Computed values

* hafnium zirconium tin boride (HfZr6Sn3B8) [P-6m2]: phonons alone in r2SCAN, at 300 K mean free path of electrons at 300 K in r2SCAN 21.4 nm
* yttrium hafnium copper silicide (Y5HfCu6Si6) [P-31m]: r2SCAN theoretical band gap 0.00 eV